Simulation summary

With DFT (PBEsol), we obtain for YB3O6 in Ibam (+2.4% biaxial strain parallel to (100), zero out-of-plane strain) a mh* (harmonic average over directions) of 2.260 m_e, a strain energy per atom of 14.66 meV atom⁻¹ and an average in-plane stress (σxx + σyy)/2 (tensile > 0) of 9.447 GPa.

Calculations on W2SSeTe2 in P3m1 (+1.5% biaxial strain in the (0001) plane) with rev-vdW-DF2 yield a mh* (harmonic average over directions) of 0.748 m_e, a strain energy per atom of 5.836 meV atom⁻¹ and an average in-plane stress (σxx + σyy)/2 (tensile > 0) of 2.807 GPa.

With PET-OMAD-S (machine-learned potential), we obtain for PbMgSSe in Pmm2 a bulk modulus B0 of 36 GPa.

With MACE-MPA-0 (machine-learned potential), we obtain for Pb2SeTe in P-6m2 (8 GPa) an atomic volume of 34 Å³/atom.

Calculations on InGa2AlO6 in Cm ((001) biaxial strain, ε = +1.5%) with MACE-MPA-0 (machine-learned potential) yield an atomic volume of 12 Å³/atom.

Calculations on Ga4PN3 in P-43m with GFN1-xTB (tight binding) yield an atomic volume of 15 Å³/atom.

Calculations on PtAu in P-6m2 with PET-OMat-S (machine-learned potential) yield an atomic volume of 17 Å³/atom.

Calculations on HfSiC2 in P3m1 with SevenNet-l3i5 (machine-learned potential) yield an atomic volume of 13 Å³/atom.

With DFT (PBEsol), we obtain for layered perovskite Sr2MoO4 in I4/mmm (+2.4% uniaxial strain along [100]) a DOS within ~0.2 eV of EF of 0.412 states/eV per atom, a strain energy per atom of 6.019 meV atom⁻¹ and a uniaxial normal stress (compression negative) of 5.554 GPa.

With HSE03, we obtain for CdSnTe2 in P4mm a calculated electronic band gap of 0.0 eV.

Calculations on K2Li3GaO4 in P2_1/c ((001) biaxial strain, ε = +1.6%) with HSE06@PBE yield a calculated smallest direct gap of 4.966 eV.

With TPSS, we obtain for Cs6CoZnCl10 in I-42m a magnetization M of 0.2 Bohr magnetons per atom.

Calculations on ZnPb2O3 in P4/nmm with rev-vdW-DF2 yield a mass density of 7.718 g/cm3, a mean nearest-neighbour (NN) spacing of 2.234 Å, a length of lattice vector a of 4.018 Å, a cell length c of 14.06 Å and a mean distance between the lead site and the 4 closest atoms of 2.338 Å.

Calculations on Mo2Co in Fm-3m (16 GPa) with AM05 yield a DOS within ~0.2 eV of EF of 1.156 states/eV per atom.

With DFT (PBEsol), we obtain for Pt2CuAl in P4/mmm (+3% uniaxial strain along [110]) a DOS within ~0.2 eV of EF of 0.170 states/eV per atom and a mean magnitude of the group velocity on the Fermi surface of 6.494 10⁵ m/s.

With PET-OMAD-S (machine-learned potential), we obtain for In3NPAs in P3m1 a bulk modulus B0 of 72 GPa.